Computed values

r2SCAN gives Y5Mg24 in I-43m, no. 217 an Y-projected ⟨ωph⟩ of 108 1/cm and a Mg-projected ⟨ωph⟩ of 181 1/cm.

r2SCAN gives BaMg2S3 in Immm a Ba-projected ⟨ωph⟩ of 76 1/cm, a Mg-projected ⟨ωph⟩ of 243 1/cm and a S-projected ⟨ωph⟩ of 213 1/cm.

r2SCAN gives AM-1 (Na2TiSi4O11·2H2O) a Na-projected ⟨ωph⟩ of 189 1/cm, a Ti-projected ⟨ωph⟩ of 365 1/cm, a H-projected ⟨ωph⟩ of 1679 1/cm, a Si-projected ⟨ωph⟩ of 607 1/cm and an O-projected ⟨ωph⟩ of 478 1/cm.

r2SCAN predicts that GdCuS2 in P21/c, no. 14 has a Gd-projected ⟨ωph⟩ of 104 1/cm, a Cu-projected ⟨ωph⟩ of 117 1/cm and a S-projected ⟨ωph⟩ of 244 1/cm.

r2SCAN+rVV10 gives Mn(C4H4N2)2(SeCN)2 in C2/m a Mn-projected ⟨ωph⟩ of 174 1/cm, a C-projected ⟨ωph⟩ of 823 1/cm, a N-projected ⟨ωph⟩ of 655 1/cm, a H-projected ⟨ωph⟩ of 1675 1/cm and a Se-projected ⟨ωph⟩ of 106 1/cm.

r2SCAN gives BaSrPdF6 in Aea2, no. 41 a Ba-projected ⟨ωph⟩ of 111 1/cm, a Sr-projected ⟨ωph⟩ of 134 1/cm, a Pd-projected ⟨ωph⟩ of 187 1/cm and a F-projected ⟨ωph⟩ of 262 1/cm.

r2SCAN predicts that GdVO4 in I41/a has a Gd-projected ⟨ωph⟩ of 128 1/cm, a V-projected ⟨ωph⟩ of 408 1/cm and an O-projected ⟨ωph⟩ of 434 1/cm.

r2SCAN+U predicts that La2CoCrO6 in R-3 has a La-projected ⟨ωph⟩ of 133 1/cm, a Co-projected ⟨ωph⟩ of 322 1/cm, a Cr-projected ⟨ωph⟩ of 322 1/cm and an O-projected ⟨ωph⟩ of 408 1/cm.